Li$_{10}$SrGe$_{6}$O$_{18}$ in P1 by r2SCAN meta-GGA => D$_{calc}$ 3.67 g/cc, atomisation energy per atom 4.74 eV per atom
Ir$_{2}$AlSi$_{2}$ in P$\bar{3}$m1 by r²SCAN+rVV10 => D$_{calc}$ 10.66 g/cc, formation energy ΔE$_{cp}$ relative to the most competing phases 131 meV per atom, atomisation energy per atom 6.35 eV per atom, electronic density of states at the Fermi level N(E$_{F}$) 0.23 per eV per atom
HgO in Cmcm by r²SCAN+rVV10 => D$_{calc}$ 10.83 g/cc, atomisation energy per atom 2.19 eV per atom; vs experiment: HgO (Pnma): density = 11.14 g/cm³ (298 K), cohesive energy = 400 kJ/mol, or 2.07 eV per atom (heats of formation)
BaAg$_{2}$Te$_{2}$ in Pnma by r²SCAN+rVV10 => D$_{calc}$ 6.81 g/cc, formation energy ΔE$_{cp}$ relative to the most competing phases -23 meV per atom, atomisation energy per atom 3.63 eV per atom
BaPb$_{4}$(PO$_{4}$)$_{3}$(OH) in P6$_{3}$ by r2SCAN meta-GGA => D$_{calc}$ 6.46 g/cc, formation energy ΔE$_{cp}$ relative to the most competing phases 2 meV per atom, atomisation energy per atom 5.03 eV per atom
ordered Sc$_{0.5}$Al$_{0.5}$N in Pmc2$_{1}$ by r2SCAN meta-GGA => D$_{calc}$ 3.42 g/cc, formation energy ΔE$_{cp}$ relative to the most competing phases 196 meV per atom, atomisation energy per atom 6.01 eV per atom
CsCl-type MgRh in Pm$\bar{3}$m by r2SCAN meta-GGA => D$_{calc}$ 7.13 g/cc, formation energy ΔE$_{cp}$ relative to the most competing phases -60 meV per atom, electronic density of states at the Fermi level N(E$_{F}$) 0.45 per eV per atom
Ni$_{3}$P in R3 by GGA-PBEsol => D$_{calc}$ 8.08 g/cc, electronic density of states at the Fermi level N(E$_{F}$) 0.59 per eV per atom; vs experiment: Ni3P (Fe3P type, I-4): density = 7.7 g/cm³ (298 K)
La$_{2}$CrO$_{6}$ in C2/c by r2SCAN meta-GGA => D$_{calc}$ 5.51 g/cc, formation energy ΔE$_{cp}$ relative to the most competing phases -91 meV per atom, atomisation energy per atom 6.19 eV per atom
SrTa$_{2}$N$_{2}$ in P$\bar{3}$m1 by r2SCAN meta-GGA => D$_{calc}$ 10.95 g/cc, formation energy ΔE$_{cp}$ relative to the most competing phases 285 meV per atom, atomisation energy per atom 6.32 eV per atom, electronic density of states at the Fermi level N(E$_{F}$) 0.56 per eV per atom
NaSi2P3 in Cc by r²SCAN+rVV10 => D$_{calc}$ 2.38 g/cc, atomisation energy per atom 3.84 eV per atom
YbYIr$_{4}$ in F$\bar{4}$3m by r2SCAN meta-GGA => D$_{calc}$ 16.11 g/cc, formation energy ΔE$_{cp}$ relative to the most competing phases -9 meV per atom, atomisation energy per atom 6.58 eV per atom, electronic density of states at the Fermi level N(E$_{F}$) 1.41 per eV per atom
ReOs in Pnma by r2SCAN meta-GGA => D$_{calc}$ 21.82 g/cc, formation energy ΔE$_{cp}$ relative to the most competing phases 8 meV per atom, atomisation energy per atom 7.93 eV per atom, electronic density of states at the Fermi level N(E$_{F}$) 0.63 per eV per atom
AlHS2 in Pna21 by r2SCAN meta-GGA => D$_{calc}$ 1.97 g/cc, atomisation energy per atom 3.77 eV per atom
PrPd2Al3 in P6/mmm by r2SCAN meta-GGA => D$_{calc}$ 6.59 g/cc, formation energy ΔE$_{cp}$ relative to the most competing phases -44 meV per atom, electronic density of states at the Fermi level N(E$_{F}$) 0.42 per eV per atom
HfSe$_{2}$ in R$\bar{3}$m by optB86b-vdW => D$_{calc}$ 7.26 g/cc; vs experiment: HfSe2 (P-3m1): density = 7.46 g/cm³